compound; method; remark; result
amorphous gallium zinc oxide (Ga:Zn = 5:1 in atomic ratio) with interstitial fluorine; HSE06; "a learned potential made the glass; not checked against measurements; a lower hop is often missed; one hop doesn't show how mobile it is"; site-to-site σ of the lowest single-hop barrier, F moving in charge state -1 0.34 eV
F_i in a melt-quenched a-InGaZnO₄ model, dT/dt = -270 K/ps during the quench; HSE06 (relaxed in HSE06); "a learned potential made the glass; not checked against measurements; a lower hop is often missed; one hop doesn't show how mobile it is"; site-to-site σ of the lowest single-hop barrier, F moving in charge state -1 0.54 eV
O_i in a-In-Ga-Zn-O (In:Ga:Zn = 2:3:1); HISS; "a learned potential made the glass; not checked against measurements; it may sooner change its charge at some sites; a lower hop is often missed"; standard deviation over sites of the lowest single-hop barrier (charge -2, the spare oxide ion moves on) 0.32 eV
O-site Cl in amorphous Ga-Zn mixed oxide ([Ga]:[Zn] = 1:2); r²SCAN; "a learned potential made the glass; not checked against measurements; a lower hop is often missed; one hop doesn't show how mobile it is"; site-to-site σ of the lowest single-hop barrier, Cl moving in charge state +1 0.46 eV